Calculated properties

Calculations on In3GaP3As (Pm) (-2.25% biaxial strain in the (001) plane, other dimensions held) with DFT (PBEsol) yield an energy relative to the unstrained cell of 13.04 meV/atom and a mean in-plane stress, positive in tension of -3.951 GPa. With DFT (PBEsol), we obtain for hexagonal BaSrMg4Ag6 (P6/mmm, hexagonal) (+3% (10-10) biaxial strain) (remark: doubtful) an energy relative to the unstrained cell of 12.26 meV/atom.